Simulation summary

Crystal	Symmetry	Case	Functional	Remark	Result
Ca3InN3	P63/m	neutral H interstitial, 28-atom cell, from the pure elements	MS1	doubtful: it includes the strain energy of another functional's geometry	defect formation energy -0.23 eV
orthorhombic Nb2IrPdSi2	Pmc21	(010) slab, 7.3 Å film	PBEsol	-	surface energy 2.90 J/m2
orthorhombic MgAlNO	Pca21	-	DD-PBE0	-	calculated widest gap near the Fermi level 5.353 eV; calculated gap between filled and empty levels 5.353 eV
monoclinic NaHCl2	C2/m	-	DD-r2SCANH	-	calculated band gap 9.02 eV
monoclinic HfTi2MoC2N2	C2	-	r2SCAN	-	calculated band gap 0.00 eV
cubic Fe3NiN	Pm-3m	-	r2SCAN	-	volume 10.8 Å³/atom
monoclinic AgGeSiP3	Cm	(010) slab, 5.6 Å film	HSE06	-	work function 5.52 eV
Ti2AlO5	Cmcm	(001) surface, 14.5 Å film	r2SCAN+D3(BJ)	-	work function 3.16 eV